Computed values

Compound  Space group  Functional  Result  experiment
ScCuTe2  P3m1  DFT-r2SCAN  D_calc 5.82 g/cm³; E_compound − E_competing phases 32 meV/atom; atomization energy per atom 4.01 eV/atom  -
Bi2AgCs4Fr  R-3m  r²SCAN+rVV10  D_calc 5.64 g/cm³; E_compound − E_competing phases -2 meV/atom  -
LuTeF  P63/mmc  r²SCAN+rVV10  D_calc 7.78 g/cm³; E_compound − E_competing phases 107 meV/atom; atomization energy per atom 5.39 eV/atom  -
U4CPS2  R-3m  DFT-HSE06  D_calc 10.70 g/cm³  -
InAgSiS4  I-4  r²SCAN+rVV10  D_calc 3.81 g/cm³; E_compound − E_competing phases 9 meV/atom; atomization energy per atom 3.93 eV/atom  -
RhFeF6  R-3  DFT-r2SCAN  D_calc 4.67 g/cm³; E_compound − E_competing phases 19 meV/atom; atomization energy per atom 4.12 eV/atom  -
LiCuCoF6  Pc  r²SCAN+U  D_calc 4.23 g/cm³  -
BST50  C2221  DFT-r2SCAN  D_calc 5.22 g/cm³; atomization energy per atom 6.38 eV/atom  -
EuRbS2  R-3m  DFT-PBE  D_calc 4.26 g/cm³; E_compound − E_competing phases -48 meV/atom; atomization energy per atom 3.81 eV/atom; total density of states (TDOS) at E_F 1.10 per eV per atom  -
lanthanum sulfide iodide  P63mc  r²SCAN+D4  D_calc 4.42 g/cm³  LaSI (orthorhombic, Pbca): density 5.18 g/cm³ (X-ray density)
AlMgLa2  Fm-3m  DFT-r2SCAN  D_calc 4.67 g/cm³; E_compound − E_competing phases 24 meV/atom; atomization energy per atom 3.56 eV/atom; total density of states (TDOS) at E_F 0.74 per eV per atom  -
YCCl  C2/m  r²SCAN+rVV10  D_calc 3.84 g/cm³; E_compound − E_competing phases 16 meV/atom  -